## Pb3GeO8 in R-3, no. 148
PBEsol results
remark: doubtful: the cell and its end members may not have kept one structure
mixing energy relative to PbO2 and GeO2 in the Pa-3 structure: 9.086 meV per atom

## RbSnH in P21/m, no. 11
PBEsol results
transverse elastic wave velocity in the polycrystal: 1.441 km/s
elastic Debye temperature θ_D: 155.1 K

## Ge2STe3 in Cm, no. 8
SCAN+rVV10 results
formation energy per atom: -0.04 eV per atom

## BaPtSb in P-6m2, no. 187
PBEsol results
mean density of states in a window of roughly ±0.2 eV centred on E_F: 0.697 states/eV per atom
mean Fermi speed: 4.308 10⁵ m/s
direction-averaged Drude plasma frequency: 4.210 eV
intraband plasma energy for polarisation parallel to the basal plane: 5.001 eV
Drude plasma frequency for light polarized along c: 1.776 eV
ρ_0λ averaged over transport directions: 17.09 10⁻¹⁶ Ω m²

## CuHg2BSe4 in I-4, no. 82
PBEsol results
lowest zone-center optical phonon frequency (negative if imaginary): 26.82 1/cm

## Zr3Sc2Zn in P4/mmm, no. 123
r2SCAN+D3(BJ)-ATM results
formation energy per atom: -0.07 eV per atom

## ScCo2Si2 in I4/mmm, no. 139
r²SCAN results
resistivity ρ at 300 K: 13.9 uOhm cm

## MnCo in Pm-3m
PBEsol+DMFT results
largest persistent d-electron local moment in the paramagnet: 3.246 μ_B
largest equal-time local magnetic moment of any d shell: 3.475 μ_B

## Cs3Ag2Cl2Br3 in I4/mmm, no. 139, uniaxial [110] strain of +1%
r²SCAN results
lowest zone-center optical phonon frequency (negative if imaginary): 15.71 1/cm
average high-frequency dielectric constant: 2.877
static refractive index n(0) averaged over directions: 1.696

## Ti2Cr in Cmcm, no. 63, (001) plane strained biaxially by -1%
SevenNet-l3i5 (machine-learned potential) results
remark: without LO-TO splitting
top zone-centre optical mode: 260 1/cm

## Ga3AlAs2Sb2 in Pmm2, no. 25
TASK results
theoretical band gap: 0.92 eV

## ZnAl2SnN4 in I-4, no. 82, using the ZnGa2SnN4 cell parameters
HLE17 results
theoretical E_g (direct): 2.020 eV

## MgPbZnSnTe4 in P2/m, no. 10
PBEsol results
theoretical band gap: 0.00 eV

## β-MoB
PBEsol results
lowest zone-center optical phonon frequency (negative if imaginary): 205.0 1/cm

## NaAgAl2S4 in I-4, no. 82, (001) plane strained biaxially by +1%
HSE06 results
remark: without LO-TO splitting
top zone-centre optical mode: 445 1/cm

## NaIn2I3 in Immm, -4.5% biaxial strain in the (010) plane, other dimensions held
r²SCAN results
average high-frequency dielectric constant: 6.137
static refractive index n(0) averaged over directions: 2.477